Simulation summary

Compound & Symmetry & Theory & Wavelength (dip in reflectance) [nm] & Reflectance (dip in reflectance) [%] \\
\hline
Rh$_2$HfGa & Fm-3m & DFT (r2SCAN) & 490 & 35 \\
BaSrIr$_2$Si$_2$ & P4mm & r2SCAN+rVV10 & 410 & 26 \\
Ti$_4$Mn$_3$Ga & Pmmm & DFT (r2SCAN) & 550 & 45 \\
In$_2$Ta$_2$NbS$_6$ & R32 & DFT (r2SCAN) & 570 & 29 \\
BaCePt$_2$As$_2$ & P-3m1 & DFT (r2SCAN) & 420 & 32 \\
CaCoP & P2$_1$3 & DFT (r2SCAN) & 610 & 48 \\
Ni$_2$SbSe$_2$ & P6$_3$/mmc & r2SCAN+rVV10 & 720 & 46 \\
YbCu$_3$Mn$_4$O$_{12}$ & Im-3 & r2SCAN+U & 510 & 23 \\
Sr$_2$Au$_3$ZnGe$_4$ & P-4m2 & DFT (r2SCAN) & 580 & 43 \\
LaS & P6$_3$/mmc & r2SCAN+rVV10 & 460 & 15 \\
Y$_4$SnSb$_3$ & Pm-3m & r2SCAN+rVV10 & 540 & 33 \\
HfTi3Pd12 & P4/mmm & DFT (r2SCAN) & 460 & 57 \\
ScZrAs$_2$ & I4$_1$/amd & DFT (r2SCAN) & 750 & 33 \\
LaPdGe & P-6m2 & DFT (r2SCAN) & 530 & 36 \\
AgAu$_5$Zn$_6$ & Immm & DFT (r2SCAN) & 430 & 65 \\
CaPtSn$_3$ & I4mm & DFT (r2SCAN) & 700 & 54 \\
Ti$_4$MnPd & P4/mmm & DFT (r2SCAN) & 400 & 48 \\
SrCo3Ga2 & P6/mmm & DFT (r2SCAN) & 440 & 38 \\
NbPdP & Pnma & DFT (r2SCAN) & 460 & 44 \\
FeNi5Al4 & P4/mmm & DFT (r2SCAN) & 560 & 41 \\
Ag$_2$SbS$_3$ & Imm2 & r2SCAN+rVV10 & 520 & 22 \\
AcS & Fm-3m & r2SCAN+rVV10 & 400 & 2 \\
ZrCo$_4$Ga & F-43m & DFT (r2SCAN) & 400 & 53 \\
BaSrPtAg & F-43m & DFT (r2SCAN) & 520 & 45 \\
Ti$_2$NbIn & Cmcm & DFT (r2SCAN) & 460 & 50 \\
Ru$_2$Rh & Cmcm & DFT (r2SCAN) & 740 & 71 \\
WRu$_2$Ir & Ama2 & DFT (r2SCAN) & 670 & 59 \\
covellite CuS & P6$_3$/mmc & DFT (r2SCAN) & 660 & 11 \\
Ta2WMn & Fm-3m & DFT (r2SCAN) & 630 & 51 \\
PtAgAu$_2$ & P4/mmm & DFT (r2SCAN) & 450 & 51 \\
Sc$_4$SeS$_4$ & C2/m & DFT (r2SCAN) & 590 & 10 \\
Sc$_2$ZrZn$_3$ & P4/mmm & DFT (r2SCAN) & 460 & 48 \\